* Ge(100)-(2×1), with one H on each dimer atom, reaction Ge-H* + Ti(NMe2)4 → Ge-NMe2* + TiH(NMe2)3 (ligand's swap with surface hydrogen), 1.28 nm² cell: rev-vdW-DF2//r2SCAN+rVV10 (remark: not checked against measurements; a lower path may exist) activation barrier from the adsorbed state 0.98 eV, apparent activation energy (TS relative to the separated reactants) 0.41 eV, Ea,rev (from an intermediate) 0.15 eV, effective energy barrier including the desorption step (largest climb from any state to any later state) 1.42 eV
* amorphous SiO2 with 1.4 free OH per nm², etch step (*O)Si(OH)3 + H2O(g) → *OH + Si(OH)4(g) (H2O breaking the last Si-O back bond; once the site has reacted with 2 H2O), at the Si that starts bonded to O at 1.61, O at 1.63, O at 1.63 and O at 1.63 Å, whose 1.63 Å bond breaks, 1.45 nm² cell: HSE06-D3(BJ)//r2SCAN+rVV10 with a CCSD(T) cluster correction (remark: r2SCAN+rVV10 missed its lab check on barriers; one patch of a glass that a learned potential made; one site of one small amorphous model; the reference surface relaxed to a lower form; the surface is metastable, as it has a lower form) energy barrier from the adsorbed reactants to the transition state 1.72 eV, E(TS) − E(separated reactants) 1.07 eV, reverse activation energy relative to the adsorbed products 1.21 eV, overall Ea (max. rise from any state to a later one, incl. desorption) 1.72 eV